- pristine TiN(100), adsorbed product of the step Sn(NMe2)4 → Sn(NMe2)3* + NMe2*, areal coverage of 0.86 per square nanometer: r²SCAN on r²SCAN+rVV10 geometries (remark: the product may have lower forms) post-adsorption work function φ 2.77 eV